Computed values

- reaction TaCp2* → Ta(Cp)* + (Cp)* on Si-terminated TaSi2(10-12): rev-vdW-DF2 (remark: the surface itself rearranges; the barrier may be far too high, as the path may not begin at the reactant's lowest pose) tantalum-carbon distance in the activated complex (bond being broken) 2.75 Å, magnitude of the imaginary frequency at the transition state in the rigid-slab approximation 167 1/cm, q_Bader(ads) at the TS -0.05 e, zero-point vibrational energy correction to the forward reaction barrier -0.03 eV